formula  symmetry  system  theory  remark  result
Zr2S3Te  P3m1, #156  neutral Te monovacancy, 24 atoms per supercell  r2SCAN+D3(BJ)-ATM+SOC  -  mean density of states in a window of roughly ±0.4 eV centred on EF 0.443 states/eV per atom
Hf2TiN3  C2/m  C substituting for N (site 2 of 2), 1 in 15  DFT (LDA)  -  mean density of states in a window of roughly ±0.4 eV centred on EF 0.359 states/eV per atom
Fe6Ga2C  P4/mmm, #123  Ga-site Zn, doped with 12.5% zinc  DFT-PBEsol  -  mean density of states in a window of roughly ±0.4 eV centred on EF 0.820 states/eV per atom; DOS spin polarization near EF -47.78 %; net μ_spin per cell 41.51 Bohr magnetons; maximum local spin moment 2.248 Bohr magnetons
Ga2AlPSb2  P3m1  Se substituting for Sb (next to 1 Al and 3 Ga), 1 in 8  SCAN  -  mean density of states in a window of roughly ±0.4 eV centred on EF 0.166 states/eV per atom
Ge2Sn  P3m1  P substituting for Sn (site 2 of 2), 1 in 8  DFT-PBE  -  mean density of states in a window of roughly ±0.4 eV centred on EF 0.147 states/eV per atom
YIn3N4  Pm-3m  neutral Y vacancy, 32-atom cell  WC  -  mean density of states in a window of roughly ±0.4 eV centred on EF 0.572 states/eV per atom
AuInGa  F-43m, #216  In-site Al, 1 out of 8  DFT-PBE  doubtful  mean density of states in a window of roughly ±0.4 eV centred on EF 0.297 states/eV per atom
TaNb2CN2  P3m1  Bi substituting for Nb (next to 6 N), 1 in 8  DFT (LDA)  -  mean density of states in a window of roughly ±0.4 eV centred on EF 0.408 states/eV per atom
Ba2MgInGe2  Pmm2, #25  -  DFT-PBE  -  mean density of states in a window of roughly ±0.4 eV centred on EF 0.452 states/eV per atom
Ti2C  I41/amd, #141  -  DFT-PBEsol  -  mean density of states in a window of roughly ±0.4 eV centred on EF 0.519 states/eV per atom
ZrMoS4  P-6m2, #187  neutral Mo-on-Zr antisite, 54 atoms per supercell  GFN1-xTB (tight binding)  -  mean density of states in a window of roughly ±0.4 eV centred on EF 0.246 states/eV per atom
rock-salt AlAs  Fm-3m  -  DFT-PBEsol  -  mean density of states in a window of roughly ±0.4 eV centred on EF 0.372 states/eV per atom
GeSi4C4Sn  P3m1  neutral C vacancy (site 1 of 4), 30-atom cell  DFT-r2SCAN  -  mean density of states in a window of roughly ±0.4 eV centred on EF 0.140 states/eV per atom
Ta4Nb4SiCN4  C222  -  LAK  -  mean density of states in a window of roughly ±0.4 eV centred on EF 0.378 states/eV per atom
TaMoS4  P-3m1, #164  -  DFT (LDA)  -  mean density of states in a window of roughly ±0.4 eV centred on EF 0.323 states/eV per atom
IrCuAl2  Pmmm, #47  Al-site Si, 25% Si doping, -3% biaxial strain in the (100) plane  PW91  -  mean density of states in a window of roughly ±0.4 eV centred on EF 0.352 states/eV per atom
AuSn4  C2/c  neutral Au vacancy, 30-atom cell  DFT-r2SCAN  -  mean density of states in a window of roughly ±0.4 eV centred on EF 0.408 states/eV per atom
Ti8Si7Ge  P2/m, #10  Si-site Ga (site 5 of 5), 1 out of 14  DFT-PBEsol  -  mean density of states in a window of roughly ±0.4 eV centred on EF 0.594 states/eV per atom
TiIrSi2  P21/m  -  LAK  -  mean density of states in a window of roughly ±0.4 eV centred on EF 0.477 states/eV per atom
TiTaSi4  Amm2, #38  Si-site Ge (site 4 of 4), doped with 12.5% germanium  r2SCAN+rVV10  -  mean density of states in a window of roughly ±0.4 eV centred on EF 0.405 states/eV per atom
ZrTi2N3  P-3m1, #164  Zr-site Nb, 1 out of 4  DFT-PBEsol  -  mean density of states in a window of roughly ±0.4 eV centred on EF 0.387 states/eV per atom
HfZr3N4  Cmmm, #65  Hf-site Ti, 1 out of 4  DFT-r2SCAN  -  mean density of states in a window of roughly ±0.4 eV centred on EF 0.325 states/eV per atom
TaNbCN  Pm, #6  Nb-site W (site 3 of 3), 1 out of 6  DFT-PBE  -  mean density of states in a window of roughly ±0.4 eV centred on EF 0.362 states/eV per atom
Hf2Nb3WN6  P3m1, #156  neutral W-on-Hf antisite (site 1 of 2), 48 atoms per supercell  r2SCAN+D3(BJ)  -  mean density of states in a window of roughly ±0.4 eV centred on EF 0.304 states/eV per atom